Simulation summary

Calculations on HgCrF₆ (mercury chromium fluoride) in R3̄, no. 148 with r²SCAN yield an enthalpy of formation of -2.26 eV per atom. Calculations on ordered Cd₀.₂₅Hg₀.₅Zn₀.₂₅S in P3m1, no. 156 with optPBE-vdW yield an enthalpy of formation of -0.46 eV per atom. Calculations on Pb3SnS3Te in Amm2 with HSE06 (remark: doubtful: it includes the strain energy of another functional's geometry) yield an enthalpy of formation of -0.44 eV per atom. Calculations on Cd5Be2Se2Te5 in R3m with SevenNet-l3i5+D3(BJ) (machine-learned potential) yield an enthalpy of formation of -0.33 eV per atom.